Computed values

collision-limit rate theory on r²SCAN-D4//ωB97X-D3(BJ) predicts that the gas-phase ligand-exchange reaction InH2Cl + BH3 → InH3 + BH2Cl (remark: not checked against measurements; no saddle was found, and the real rate may be far lower) has an upper-bound log₁₀[k∞(100 °C)/(cm³ molec⁻¹ s⁻¹)] of -12.9, an upper-bound log₁₀[k∞(200 °C)/(cm³ molec⁻¹ s⁻¹)] of -12.2, an upper-bound log₁₀[k∞(300 °C)/(cm³ molec⁻¹ s⁻¹)] of -11.7 and an upper-bound log₁₀[k∞(400 °C)/(cm³ molec⁻¹ s⁻¹)] of -11.3.
collision-limit rate theory on PW6B95-D3(BJ)//ωB97X-D3(BJ) predicts that the gas-phase protolysis Ir(acac)(CO)2 + CH3CH(CH3)OH → Ir(CH3CH(CH3)O)(CO)2 + Hacac (Hacac: acetylacetone (enol), acac: acetylacetonate) (remark: the same calculation in ωB97M-V missed its lab check on rates; no saddle was found, and the real rate may be far lower) has an upper-bound log₁₀[k∞(100 °C)/(cm³ molec⁻¹ s⁻¹)] of -27.0, an upper-bound log₁₀[k∞(200 °C)/(cm³ molec⁻¹ s⁻¹)] of -22.9, an upper-bound log₁₀[k∞(300 °C)/(cm³ molec⁻¹ s⁻¹)] of -20.3 and an upper-bound log₁₀[k∞(400 °C)/(cm³ molec⁻¹ s⁻¹)] of -18.5.